Task: estimate the MACE-MPA-0 (machine-learned potential) result for Ta3C2S (P63/mmc).
Answer: Hill-averaged shear modulus G_H 103.4 GPa, E_VRH 275.1 GPa, C11 446.6 GPa, C12 151.8 GPa, C13 231.6 GPa and C33 318.6 GPa

Q: What does PET-OMAD-S (machine-learned potential) give for Ta3Pd (Pm-3n)?
A: The Hill-averaged shear modulus G_H is 95.68 GPa, the E_VRH is 248.1 GPa, the C11 is 393.2 GPa, the C12 is 107.9 GPa, the C44 is 72.86 GPa and the Poisson's ratio from the Hill-averaged bulk and shear moduli is 0.296.

Task: estimate the MACE-MPA-0 (machine-learned potential) result for Ta₄W₄CuRu (Cmmm, #65).
Answer: Hill-averaged shear modulus G_H 92.76 GPa, E_VRH 249.0 GPa, ω_max(Γ) of the simulation cell 168.4 1/cm, E_mix (ref. Ta₂W₂Ru and Ta₂W₂Cu, both I4/mmm) 9.119 meV/atom, Poisson's ratio from the Hill-averaged bulk and shear moduli 0.342 and polycrystalline longitudinal elastic wave velocity v_l 4.835 km s⁻¹

Task: estimate the PET-MAD-S 1.6 (machine-learned potential) result for Pb8S3Se4Te (R3m).
Answer: Hill-averaged shear modulus G_H 23.80 GPa, E_VRH 61.52 GPa, C11 79.44 GPa, C12 28.33 GPa, C13 40.15 GPa and C33 67.69 GPa

Task: estimate the PET-MAD-S 1.6+D3(BJ) (machine-learned potential) result for LaFClI (R3m, #160).
Answer: Hill-averaged shear modulus G_H 13.90 GPa, E_VRH 35.55 GPa, C11 90.82 GPa, C12 40.73 GPa, C13 6.37 GPa and C33 22.46 GPa

Task: estimate the PET-OMat-S (machine-learned potential) result for TiAuIn (P63/mmc).
Answer: Hill-averaged shear modulus G_H 40.73 GPa, E_VRH 107.9 GPa, C11 185.3 GPa, C12 105.4 GPa, C13 46.40 GPa and C33 169.2 GPa

Q: What does PET-OMAD-S (machine-learned potential) give for rock-salt scandium mononitride (Fm3̄m, #225)?
A: The Hill-averaged shear modulus G_H is 164.0 GPa, the E_VRH is 383.8 GPa, the C11 is 408.9 GPa, the C12 is 86.37 GPa, the C44 is 165.8 GPa and the Poisson's ratio from the Hill-averaged bulk and shear moduli is 0.170.

Q: What does MACE-MPA-0 (machine-learned potential) give for K₂ScRuO₆ (Amm2, #38)?
A: The Hill-averaged shear modulus G_H is 23.29 GPa, the E_VRH is 59.27 GPa, the Poisson's ratio from the Hill-averaged bulk and shear moduli is 0.272, the polycrystalline longitudinal elastic wave velocity v_l is 4.785 km s⁻¹, the transverse acoustic velocity v_T in polycrystalline form is 2.677 km s⁻¹ and the Θ_D (elastic) is 349.5 K.

Q: What does SevenNet-0+D3(BJ) (machine-learned potential) give for Rb₄Li₂BiSb (Amm2, #38)?
A: The Hill-averaged shear modulus G_H is 6.32 GPa, the E_VRH is 16.29 GPa, the ω_max(Γ) of the simulation cell is 325.9 1/cm, the E_mix (ref. Rb₂LiBi and Rb₂LiSb, both Cmcm) is 2.087 meV/atom, the Poisson's ratio from the Hill-averaged bulk and shear moduli is 0.288 and the polycrystalline longitudinal elastic wave velocity v_l is 2.417 km s⁻¹.

Task: estimate the Stillinger-Weber (force field) result for CdHgZn4S4Se2 (Cm).
Answer: Hill-averaged shear modulus G_H 29.45 GPa, E_VRH 77.74 GPa, ω_max(Γ) of the simulation cell 448.3 1/cm, E_mix (ref. HgZn₂S₂Se and CdZn₂S₂Se, both Imm2) 0.024 meV/atom, Poisson's ratio from the Hill-averaged bulk and shear moduli 0.320 and polycrystalline longitudinal elastic wave velocity v_l 4.580 km s⁻¹

Task: estimate the PET-OMat-S (machine-learned potential) result for Ga5P4As (R3m).
Answer: Hill-averaged shear modulus G_H 47.16 GPa, E_VRH 116.2 GPa, C11 142.1 GPa, C12 41.67 GPa, C13 32.10 GPa and C33 152.8 GPa

Q: What does MACE-MPA-0 (machine-learned potential) give for NbMn4In (F-43m)?
A: The Hill-averaged shear modulus G_H is 64.43 GPa, the E_VRH is 171.4 GPa, the C11 is 245.4 GPa, the C12 is 129.8 GPa, the C44 is 69.27 GPa and the Poisson's ratio from the Hill-averaged bulk and shear moduli is 0.330.

Task: estimate the PBEsol result for Rb₂Na₂STe (P4mm, #99).
Answer: Hill-averaged shear modulus G_H 10.71 GPa, E_VRH 27.26 GPa, C11 37.23 GPa, C12 6.83 GPa and C13 15.10 GPa

Q: What does EAM (force field) give for TiMo₂Al (Ama2, #40)?
A: The Hill-averaged shear modulus G_H is 71.45 GPa, the E_VRH is 187.6 GPa, the Poisson's ratio from the Hill-averaged bulk and shear moduli is 0.313, the polycrystalline longitudinal elastic wave velocity v_l is 6.331 km s⁻¹, the transverse acoustic velocity v_T in polycrystalline form is 3.303 km s⁻¹ and the Θ_D (elastic) is 428.7 K.

Q: What does PET-OMAD-S (machine-learned potential) give for ZrTiZn₂Si₄ (P4mm, #99)?
A: The Hill-averaged shear modulus G_H is 80.54 GPa, the E_VRH is 197.4 GPa, the C11 is 231.6 GPa, the C12 is 93.29 GPa, the C13 is 67.39 GPa and the C33 is 175.5 GPa.

Task: estimate the LDA result for Mg₂HgZnSe₄ (Pmm2, #25).
Answer: Hill-averaged shear modulus G_H 17.89 GPa, E_VRH 48.55 GPa, ω_max(Γ) of the simulation cell 295.7 1/cm, Poisson's ratio from the Hill-averaged bulk and shear moduli 0.356, polycrystalline longitudinal elastic wave velocity v_l 3.905 km s⁻¹ and transverse acoustic velocity v_T in polycrystalline form 1.844 km s⁻¹

Task: estimate the SevenNet-l3i5 (machine-learned potential) result for ordered Ba₀.₂₅Sr₀.₇₅S (P4/mmm, #123).
Answer: Hill-averaged shear modulus G_H 23.98 GPa, E_VRH 61.18 GPa, C11 75.34 GPa, C12 38.57 GPa, C13 21.95 GPa and C33 92.93 GPa

Task: estimate the PET-MAD-S 1.6 (machine-learned potential) result for In3AlAs3Sb (Pm).
Answer: Hill-averaged shear modulus G_H 25.25 GPa, E_VRH 65.52 GPa, Poisson's ratio from the Hill-averaged bulk and shear moduli 0.298, calculated Vickers hardness (empirical relation) 3.812 GPa, polycrystalline longitudinal elastic wave velocity v_l 4.095 km s⁻¹ and transverse acoustic velocity v_T in polycrystalline form 2.197 km s⁻¹

Task: estimate the PET-OMAD-S (machine-learned potential) result for B3 aluminium arsenide.
Answer: Hill-averaged shear modulus G_H 36.54 GPa, E_VRH 92.86 GPa, C11 99.77 GPa, C12 51.28 GPa, C44 48.12 GPa and Poisson's ratio from the Hill-averaged bulk and shear moduli 0.271
In experiments on it, the shear modulus is 44 GPa, the Young's modulus is 116 GPa, the C11 is 119.9 GPa (zincblende), the C12 is 57 GPa (zincblende, 298 K), the C44 is 57.2 GPa (zinc blende, 300 K) and the Poisson's ratio is 0.27.

Task: estimate the SevenNet-0 (machine-learned potential) result for Mg₂LaTaO₆ (R3̄, #148).
Answer: Hill-averaged shear modulus G_H 67.56 GPa, E_VRH 175.3 GPa, C11 244.7 GPa, C12 103.5 GPa, C13 90.16 GPa and C33 239.6 GPa

Q: What does PBEsol give for ordered NaSe₀.₂₅S₀.₇₅ (P3m1, #156)?
A: The Hill-averaged shear modulus G_H is 14.27 GPa, the E_VRH is 36.22 GPa, the ω_max(Γ) of the simulation cell is 433.6 1/cm, the E_mix (ref. NaSe and NaS, both P63/mmc) is 6.414 meV/atom, the Poisson's ratio from the Hill-averaged bulk and shear moduli is 0.269 and the polycrystalline longitudinal elastic wave velocity v_l is 4.275 km s⁻¹.

Q: What does SevenNet-0 (machine-learned potential) give for ZnGaAlSO3 (P1)?
A: The Hill-averaged shear modulus G_H is 33.36 GPa, the E_VRH is 87.53 GPa, the ω_max(Γ) of the simulation cell is 698.7 1/cm, the E_mix (ref. ZnGaAlS₄ and ZnGaAlO₄, both I4̄) is 51.56 meV/atom, the Poisson's ratio from the Hill-averaged bulk and shear moduli is 0.312 and the polycrystalline longitudinal elastic wave velocity v_l is 5.609 km s⁻¹.

Task: estimate the PET-OMat-S+D3(BJ) (machine-learned potential) result for Al₃P₂As (P4̄m2, #115).
Answer: Hill-averaged shear modulus G_H 43.86 GPa, E_VRH 111.9 GPa, C11 151.2 GPa, C12 35.27 GPa, C13 63.74 GPa and C33 121.3 GPa

Task: estimate the GFN1-xTB (tight binding) result for Ga₂AlPAs₂ (P3m1, #156).
Answer: Hill-averaged shear modulus G_H 31.41 GPa, E_VRH 80.19 GPa, C11 110.2 GPa, C12 41.67 GPa, C13 32.54 GPa and C33 104.8 GPa

Q: What does PET-OMAD-S (machine-learned potential) give for Al3InP2As2 (Pmm2)?
A: The Hill-averaged shear modulus G_H is 34.66 GPa, the E_VRH is 89.38 GPa, the Poisson's ratio from the Hill-averaged bulk and shear moduli is 0.289, the calculated Vickers hardness (empirical relation) is 5.234 GPa, the polycrystalline longitudinal elastic wave velocity v_l is 5.614 km s⁻¹ and the transverse acoustic velocity v_T in polycrystalline form is 3.057 km s⁻¹.

Task: estimate the PET-OMAD-S (machine-learned potential) result for Pd₂RhAl₃ (P3̄m1, #164).
Answer: Hill-averaged shear modulus G_H 35.26 GPa, E_VRH 98.85 GPa, ω_max(Γ) of the simulation cell 293.7 1/cm, E_mix (ref. RhAl and PdAl, both Pm3̄m) 27.67 meV/atom, Poisson's ratio from the Hill-averaged bulk and shear moduli 0.402 and polycrystalline longitudinal elastic wave velocity v_l 5.181 km s⁻¹

Task: estimate the PET-OMat-S (machine-learned potential) result for Lu₂PtAg (P4/mmm, #123).
Answer: Hill-averaged shear modulus G_H 35.62 GPa, E_VRH 94.06 GPa, C11 127.6 GPa, C12 73.24 GPa, C13 63.56 GPa and C33 130.1 GPa

Task: estimate the PET-MAD-S 1.6 (machine-learned potential) result for MgCdHgS₃ (Imm2, #44).
Answer: Hill-averaged shear modulus G_H 15.94 GPa, E_VRH 43.79 GPa, Poisson's ratio from the Hill-averaged bulk and shear moduli 0.374, polycrystalline longitudinal elastic wave velocity v_l 4.032 km s⁻¹, transverse acoustic velocity v_T in polycrystalline form 1.811 km s⁻¹ and Θ_D (elastic) 208.9 K

Q: What does SevenNet-l3i5+D3(BJ) (machine-learned potential) give for NbRhPb (F-43m)?
A: The Hill-averaged shear modulus G_H is 9.22 GPa, the E_VRH is 27.07 GPa, the C11 is 178.9 GPa, the C12 is 115.6 GPa, the C44 is 2.66 GPa and the Poisson's ratio from the Hill-averaged bulk and shear moduli is 0.467.

Task: estimate the PBEsol result for NaYOsH6 (F-43m).
Answer: Hill-averaged shear modulus G_H 47.40 GPa, E_VRH 117.0 GPa, C11 137.4 GPa, C12 41.30 GPa and C44 46.97 GPa

Q: What does MACE-MPA-0 (machine-learned potential) give for CsHSe (P2₁/m, #11) (remark: doubtful: it relaxed to a cell whose proportions differ from the given one's by over 8%)?
A: The Hill-averaged shear modulus G_H is 5.60 GPa, the E_VRH is 14.58 GPa, the Poisson's ratio from the Hill-averaged bulk and shear moduli is 0.302, the polycrystalline longitudinal elastic wave velocity v_l is 2.348 km s⁻¹, the transverse acoustic velocity v_T in polycrystalline form is 1.250 km s⁻¹ and the Θ_D (elastic) is 129.8 K.

Task: estimate the PBEsol result for KBa2AgBr6 (R3).
Answer: Hill-averaged shear modulus G_H 4.26 GPa, E_VRH 11.89 GPa, C11 28.30 GPa, C12 20.30 GPa and C13 16.12 GPa